compound & system & functional & remark & result \\
\hline
cerium-doped ZrO$_2$ in the polar Pca2_1 phase, Ce on 12.5% of cation sites & Zr$_{28}$Ce$_4$O$_{64}$ SQS (one configuration), (111) film strained biaxially by +2%, collective polarization reversal, anions crossing the cation planes, Pbcm-mediated & r2SCAN+rVV10 & - & volume per cation site at the transition state 35.03 Å3; computed electronic band gap (at the transition state) 2.15 eV \\
Hf$_{0.75}$Zr$_{0.25}$O$_2$ (Pbcn, SG 60) with gallium at 12.5% of cation sites, charge neutrality being kept by oxygen vacancies at 3.12% of oxygen sites & σ = 0, single SQS configuration, Hf$_{21}$Zr$_7$Ga$_4$O$_{62}$ & r2SCAN+rVV10 & - & cell volume divided by the number of cation sites 35.64 Å3 \\
La,H-codoped t-ZrO$_2$ (P42/nmc) with 3.12% La on the cation sublattice and 1.56% H on the anion sublattice & σ = 0, single SQS configuration, Zr$_{31}$LaO$_{63}$H & r2SCAN+rVV10 & - & cell volume divided by the number of cation sites 33.93 Å3 \\
layered hexagonal GaN co-doped with 8.33 cat% Sr and 8.33 cat% Hf, held flat & σ = 0, single SQS configuration, Ga$_{40}$Sr$_4$Hf$_4$N$_{48}$ & r2SCAN+rVV10 & - & cell volume divided by the number of cation sites 23.95 Å3; axial ratio 1.387 \\
Al$_{0.67}$Sc$_{0.33}$N (wurtzite), Y content 16.7% of cation sites & (0001) film, -3% biaxial strain, Al$_{24}$Sc$_{16}$Y$_8$N$_{48}$ SQS cell, homogeneous polarization switching via the h-BN-like structure & r2SCAN+rVV10 & - & volume per cation site at the transition state 21.98 Å3; c/a ratio at the saddle point 1.410; computed electronic band gap (at the transition state) 1.39 eV \\
Eu-doped polar orthorhombic Hf$_{0.5}$Zr$_{0.5}$O$_2$ (Pca2₁) with Eu on 12.5% of cation sites and charge-compensating vacancies on 3.12% of O sites & no applied stress, one quasirandom Hf$_{14}$Zr$_{14}$Eu$_4$O$_{62}$ supercell, lowest-energy route found for polarity inversion of 32 f.u., path unconstrained & r2SCAN+rVV10 & 4f levels left out & volume per cation site at the transition state 34.67 Å3; computed electronic band gap (at the transition state) 4.21 eV \\
polar o-ZrO$_2$ co-doped on the cation sublattice with Mg (3.12%) and W (3.12%) & zero stress, one Zr$_{30}$MgWO$_{64}$ SQS supercell, coherent switching path through the t-phase & r2SCAN+rVV10 & - & volume per cation site at the transition state 33.90 Å3; computed electronic band gap (at the transition state) 3.14 eV \\
wurtzite-type AlN with magnesium substituted on 8.33% and titanium on 8.33% of the cation sites & (0001) film, +2% biaxial strain, Al$_{40}$Mg$_4$Ti$_4$N$_{48}$ SQS cell, homogeneous polarization switching via the h-BN-like structure & r2SCAN+rVV10 & - & volume per cation site at the transition state 19.22 Å3; c/a ratio at the saddle point 1.342; computed electronic band gap (at the transition state) 1.35 eV \\
layered hexagonal (held flat) Zn0.67Mg0.33O with uncompensated vacancies on 4.17% of the O sites & σ = 0, single SQS configuration, Zn$_{32}$Mg$_{16}$O$_{46}$ & r2SCAN+rVV10 & - & cell volume divided by the number of cation sites 21.94 Å3; axial ratio 1.271 \\
Ba-doped polar orthorhombic Hf$_{0.5}$Zr$_{0.5}$O$_2$ (Pca2₁) with Ba on 3.12% of cation sites and charge-compensating vacancies on 1.56% of O sites & (001)-oriented film at -2% epitaxial strain, biaxial, one Zr$_{16}$Hf$_{15}$BaO$_{63}$ special quasirandom structure, uniform switching in which polar layers become spacers and vice versa & r2SCAN+rVV10 & - & volume per cation site at the transition state 32.99 Å3; computed electronic band gap (at the transition state) 4.29 eV \\
Er-doped polar orthorhombic HfO$_2$ (Pca2₁) with Er on 6.25% of cation sites and charge-compensating vacancies on 1.56% of O sites & (001) thin film, -2% epitaxial strain, one Hf$_{30}$Er$_2$O$_{63}$ SQS supercell, lowest unconstrained path found for ferroelectric switching of 32 f.u. & r2SCAN+rVV10 & 4f levels left out & volume per cation site at the transition state 32.69 Å3; computed electronic band gap (at the transition state) 3.96 eV \\
Ba-doped polar orthorhombic Hf$_{0.75}$Zr$_{0.25}$O$_2$ (Pca2₁) with Ba on 3.12% of cation sites and charge-compensating vacancies on 1.56% of O sites & no applied stress, one quasirandom Hf$_{23}$Zr$_8$BaO$_{63}$ supercell, lowest-energy route found for polarity inversion of 32 f.u., path unconstrained & r2SCAN+rVV10 & - & volume per cation site at the transition state 33.37 Å3; computed electronic band gap (at the transition state) 4.51 eV \\
wurtzite GaN with In on 8.33% of the cation sites & (0001) film at +3% biaxial strain, one quasi-random Ga44In4N48 cell, lowest unconstrained path found for polarization reversal in 48 formula units & r2SCAN+rVV10 & - & volume per cation site at the transition state 24.52 Å3; c/a ratio at the saddle point 1.571; computed electronic band gap (at the transition state) 1.67 eV \\
polar orthorhombic (Pca21) ZrO2 with V on 12.5% of the cation sites and N on 6.25% of the anion sites & stress-free, one quasi-random Zr28V4O60N4 cell, uniform polarization reversal through the tetragonal structure & r2SCAN+rVV10 & the polar phase is strongly distorted; a more distorted form of the stress-free polar phase is lower & volume per cation site at the transition state 33.81 Å3; computed electronic band gap (at the transition state) 2.25 eV \\
wurtzite-type AlN with magnesium substituted on 37.5% and tungsten on 12.5% of the cation sites & σ = 0, Al$_{24}$Mg$_{18}$W$_6$N$_{48}$ SQS (one configuration), homogeneous P reversal, wurtzite → h-BN-like → inverted wurtzite & r2SCAN+rVV10 & an electronic state is unsure & volume per cation site at the transition state 22.39 Å3; c/a ratio at the saddle point 1.382 \\
polar o-Hf$_{0.5}$Zr$_{0.5}$O$_2$ co-doped on the cation sublattice with Ba (6.25%) and Nb (12.5%) & zero stress, one Hf$_{13}$Zr$_{13}$Nb$_4$Ba$_2$O$_{64}$ SQS supercell, coherent switching path through the t-phase & r2SCAN+rVV10 & - & volume per cation site at the transition state 34.55 Å3; computed electronic band gap (at the transition state) 3.13 eV \\
wurtzite-type AlN with magnesium substituted on 8.33% and zirconium on 8.33% of the cation sites & (0001) thin film, +1% epitaxial strain, one Al$_{40}$Mg$_4$Zr$_4$N$_{48}$ SQS supercell, lowest unconstrained path found for ferroelectric switching of 48 f.u. & r2SCAN+rVV10 & - & volume per cation site at the transition state 22.20 Å3; c/a ratio at the saddle point 1.556; computed electronic band gap (at the transition state) 2.68 eV \\
polar o-Hf$_{0.5}$Zr$_{0.5}$O$_2$ co-doped on the cation sublattice with Sr (6.25%) and W (6.25%) & σ = 0, single SQS configuration, Hf$_{14}$Zr$_{14}$Sr$_2$W$_2$O$_{64}$ & r2SCAN+rVV10 & - & cell volume divided by the number of cation sites 34.02 Å3; average anion off-centering along the polar direction, relative to the fluorite sites 0.276 Å \\
polar orthorhombic (Pca21) Hf$_{0.5}$Zr$_{0.5}$O$_2$ with N on 3.12% of the anion sites and compensating vacancies on 1.56% of the O sites & (111)-oriented film at 0% epitaxial strain, biaxial, one Hf$_{16}$Zr$_{16}$O$_{61}$N$_2$ special quasirandom structure, uniform switching in which polar layers become spacers and vice versa & r2SCAN+rVV10 & - & volume per cation site at the transition state 33.64 Å3; computed electronic band gap (at the transition state) 3.53 eV \\
wurtzite GaN with Zn on 37.5% of the cation sites and Mo on 12.5% of the cation sites & stress-free, one quasi-random Ga24Zn18Mo6N48 cell, uniform polarization reversal through the layered hexagonal structure & r2SCAN+rVV10 & an electronic state is unsure & volume per cation site at the transition state 22.88 Å3; c/a ratio at the saddle point 1.418 \\
tin-doped ZrO$_2$ in the polar Pca2_1 phase, Sn on 6.25% of cation sites & (001) film, +2% biaxial strain, one Zr$_{30}$Sn$_2$O$_{64}$ SQS & r2SCAN+rVV10 & - & cell volume divided by the number of cation sites 34.93 Å3; average anion off-centering along the polar direction, relative to the fluorite sites 0.241 Å; σ$_{in}$-plane, mean (+ tensile, − compressive) 7.2 GPa \\
Y–Gd co-doped polar o-phase HfO$_2$ (Pca2_1) with Y on 6.25% and Gd on 6.25% of cation sites, compensated by vacancies on 3.12% of O sites & zero external stress, one special quasi-random Hf$_{28}$Y$_2$Gd$_2$O$_{62}$ cell, domain-wall-free switching with interchange of the spacer and polar layers & r2SCAN+rVV10 & 4f levels left out & volume per cation site at the transition state 33.91 Å3; computed electronic band gap (at the transition state) 4.44 eV \\
zinc blende polymorph of Zn$_{0.67}$Mg$_{0.33}$O with an anion-site S fraction of 2.08% & σ = 0, single SQS configuration, Zn$_{32}$Mg$_{16}$O$_{47}$S & r2SCAN+rVV10 & - & cell volume divided by the number of cation sites 23.67 Å3 \\
polar orthorhombic (Pca21) HfO2 with Na on 6.25% of the cation sites and compensating vacancies on 4.69% of the O sites & stress-free, one quasi-random Hf30Na2O61 cell, uniform polarization reversal with oxygen crossing the cation planes, through Pbcm & r2SCAN+rVV10 & - & volume per cation site at the transition state 33.00 Å3; computed electronic band gap (at the transition state) 3.85 eV \\